Simulation summary

HfZrO4 (hafnium zirconate) in No. 7, Al_{Zr}-V_{O} associate, polar orthorhombic phase, Hf and Zr in alternate (001) planes, charge 0, spin 1/2, on the O site with 2 Hf and 2 Zr at a mean 2.19 Å, about C1 symmetry, nucleus: O with 2 Hf at 2.04 to 2.17 Å and 1 Zr at 2.11 Å, 3.5 Å from the atom with the most spin / HSE06 hybrid DFT / isotropic ¹⁷O hyperfine coupling a -5.85 MHz / axial ¹⁷O hyperfine coupling b (A∥ = a + 2b) -2.08 MHz / quadrupole coupling eQVzz/h of ¹⁷O 1.77 MHz / field-gradient asymmetry η 0.38 / net spin on the atom (in its Voronoi cell) 0.025 electrons / net s spin on the atom (in its PAW sphere) 0.001 electrons
A-lanthanum sesquioxide, Bi_{La}, charge 0, atom: O with 1 Bi at 2.20 Å and 3 La at 2.41 Å, 2.2 Å from the defect / PBEsol ΔSCF on r²SCAN geometries (remark: such values missed their lab check) / core-level O 1s binding-energy shift (relative to the same site in the perfect crystal) 0.29 eV / core-level O 1s binding-energy shift (relative to the mean over O's sites in the perfect crystal) 0.42 eV